## an extra Mg atom in amorphous Na2Si2O5, charge +2, mean over cells
HSE06 on r2SCAN geometries results
remark: not checked against measurements; a learned potential made the glass; a lower path may be missing
barrier to diffuse 10 Å from its lowest-energy site: 2.94 eV